Simulation summary

DFT-HSE06 gives a V_Si-2H complex near the Si4O5N2/Si(001) interface (3.4 Å into the Si from interface 1) (remark: one site in one model; a nearby site is lower; a lower state of another sort isn't counted; not checked against measurements) a binding energy (positive if bound) relative to 2 separate atoms of interstitial H 5.5 Å into the Si (Fermi level at the VBM of Si) of 3.30 eV and a binding energy (positive if bound) relative to 2 separate atoms of interstitial H 5.5 Å into the Si (Fermi level at the CBM of Si) of 4.26 eV.